Computed values

formula  space group  system  experiment  theory  remark  result
scandium indium tin carbide (Sc₆InSnC₂)  Fm-3m  -  -  PBE  -  density of states N(E) averaged over approximately E_F ± 0.2 eV 0.357 states/eV per atom
La-Au-Ag-Al compound La₂Au₄AgAl  R-3m  on the lattice of La2Au4AgPb  -  LAK  -  density of states N(E) averaged over approximately E_F ± 0.2 eV 0.517 states/eV per atom
Ni-Ag-Cu compound NiAg₂Cu₄  I4mm  at 16 GPa  -  PBEsol  -  density of states N(E) averaged over approximately E_F ± 0.2 eV 0.325 states/eV per atom
Ti-Co-Cu compound TiCoCu₂  Pmmm  -  -  PBEsol  -  density of states N(E) averaged over approximately E_F ± 0.2 eV 0.651 states/eV per atom; mean carrier speed at the Fermi energy 3.042 10⁵ m/s; spin polarization P close to the Fermi level -24.01 %; maximum local spin moment 0.721 μB
Nb2Zr2N3  I4/mmm  +1.2% uniaxial strain along [110]  -  AM05  -  density of states N(E) averaged over approximately E_F ± 0.2 eV 0.464 states/eV per atom; strain-induced change in total energy 1.844 meV per atom; tension-positive uniaxial stress 3.808 GPa
FePd  R-3m  -3% biaxial strain in the (10-10) plane, other dimensions held  unstrained FePd (CuAuI type, P4/mmm): ordered moment = 2.85 μB (for Fe)  PBE  -  density of states N(E) averaged over approximately E_F ± 0.2 eV 0.867 states/eV per atom; mean carrier speed at the Fermi energy 3.837 10⁵ m/s; spin polarization P close to the Fermi level -69.97 %; maximum local spin moment 2.935 μB; strain-induced change in total energy 33.82 meV per atom; average in-plane stress (tensile positive) -14.02 GPa
HfMo2CN2  P-3m1  on the lattice of HfNb2CN2  -  PBE  -  density of states N(E) averaged over approximately E_F ± 0.2 eV 0.551 states/eV per atom
tin silicide (Sn₂Si₃)  R-3m  on the lattice of Ge2Si3  -  LDA  -  density of states N(E) averaged over approximately E_F ± 0.2 eV 0.126 states/eV per atom
B2 TiRu  Pm-3m  +2.4% uniaxial strain along [110]  -  PW91  -  density of states N(E) averaged over approximately E_F ± 0.2 eV 0.265 states/eV per atom; mean carrier speed at the Fermi energy 6.871 10⁵ m/s; strain-induced change in total energy 5.583 meV per atom; tension-positive uniaxial stress 5.654 GPa
PdNiGeSi  Pmn21  -  -  revTPSS  -  density of states N(E) averaged over approximately E_F ± 0.2 eV 0.262 states/eV per atom
Zr2N  P42/mnm  at 4 GPa  -  PBEsol  -  density of states N(E) averaged over approximately E_F ± 0.2 eV 0.529 states/eV per atom
Cs-K compound CsK₃  Fm-3m  -  -  r2SCAN  -  density of states N(E) averaged over approximately E_F ± 0.2 eV 0.877 states/eV per atom
PtPd3Si4  Pm  on the lattice of PtNi3Si4  -  PBE  -  density of states N(E) averaged over approximately E_F ± 0.2 eV 0.227 states/eV per atom
AlBP₂  C2/m  -  -  rev-vdW-DF2  -  density of states N(E) averaged over approximately E_F ± 0.2 eV 0.258 states/eV per atom
hafnium vanadium titanium silicide (HfV₂TiSi₄)  R3m  -  -  rSCAN  -  density of states N(E) averaged over approximately E_F ± 0.2 eV 0.696 states/eV per atom
bismuth selenide (Bi₃Se₄)  R-3m  +0.8% uniaxial strain along [11-20]  -  PBE+D3(BJ)  -  density of states N(E) averaged over approximately E_F ± 0.2 eV 0.401 states/eV per atom; strain-induced change in total energy -0.252 meV per atom; tension-positive uniaxial stress -0.384 GPa
titanium tantalum niobium carbide (TiTa₂NbC₄)  C2/m  +2% uniaxial strain along [100], other dimensions held  -  revTPSS  -  density of states N(E) averaged over approximately E_F ± 0.2 eV 0.328 states/eV per atom
tantalum diselenide  P6₃/mmc  -  -  PBE+D3(BJ)  -  density of states N(E) averaged over approximately E_F ± 0.2 eV 0.774 states/eV per atom
tin cadmium oxide (SnCdO₂)  Cm  -  -  LDA  doubtful  density of states N(E) averaged over approximately E_F ± 0.2 eV 0.018 states/eV per atom
MoGeSi  Cmcm  +3.38% shear strain between [100] and [010]  -  WC  -  density of states N(E) averaged over approximately E_F ± 0.2 eV 0.146 states/eV per atom
Na2Re2AsP  P4mm  -  -  r2SCAN  -  density of states N(E) averaged over approximately E_F ± 0.2 eV 0.458 states/eV per atom
indium  P6₃/mmc  -  -  PBE  -  density of states N(E) averaged over approximately E_F ± 0.2 eV 0.489 states/eV per atom; mean carrier speed at the Fermi energy 11.11 10⁵ m/s
cobalt aluminide  C2/m  +2% biaxial strain in the (010) plane  -  PBE  -  density of states N(E) averaged over approximately E_F ± 0.2 eV 0.704 states/eV per atom; spin polarization P close to the Fermi level -27.28 %; maximum local spin moment 0.562 μB; strain-induced change in total energy 8.336 meV per atom; average in-plane stress (tensile positive) 5.363 GPa
In₂NP  R3m  on the lattice of In2NAs  -  r2SCAN  -  density of states N(E) averaged over approximately E_F ± 0.2 eV 0.123 states/eV per atom
B2 ruthenium aluminide  Pm-3m  -  -  LDA (VWN)  -  density of states N(E) averaged over approximately E_F ± 0.2 eV 0.777 states/eV per atom; mean carrier speed at the Fermi energy 5.678 10⁵ m/s
Zr3NbN4  Cmmm  +2.25% shear strain between [001] and [010]  -  r2SCAN  -  density of states N(E) averaged over approximately E_F ± 0.2 eV 0.367 states/eV per atom
vanadium titanium nickel silicide (VTi₂NiSi₄)  Pm  -  -  PBE  doubtful: the average over energy may be far from the value at the Fermi level itself, and can even change the other way  density of states N(E) averaged over approximately E_F ± 0.2 eV 0.546 states/eV per atom
TaNbCN  P3m1  -0.5% uniaxial strain along [1-100]  -  PBEsol  -  density of states N(E) averaged over approximately E_F ± 0.2 eV 0.504 states/eV per atom; mean carrier speed at the Fermi energy 3.751 10⁵ m/s
indium antimonide  Pmmn  -2.25% uniaxial strain along [100], other dimensions held  -  PBE  -  density of states N(E) averaged over approximately E_F ± 0.2 eV 0.407 states/eV per atom; mean carrier speed at the Fermi energy 10.54 10⁵ m/s
scandium bismuthide  Fm-3m  at 16 GPa  -  PBEsol  -  density of states N(E) averaged over approximately E_F ± 0.2 eV 0.188 states/eV per atom; mean carrier speed at the Fermi energy 7.474 10⁵ m/s
Re₂SSe₃  -  two-dimensional (2D) nanosheet  -  r2SCAN  doubtful: the cells may differ in a second way, such as a distortion that only some of them made, so their differences needn't come from the stated change  density of states N(E) averaged over approximately E_F ± 0.2 eV 0.263 states/eV per atom; average two-dimensional elastic modulus E_2D 108.8 N/m
niobium tantalum silicide (NbTaSi₄)  F222  -  -  rSCAN  -  density of states N(E) averaged over approximately E_F ± 0.2 eV 0.278 states/eV per atom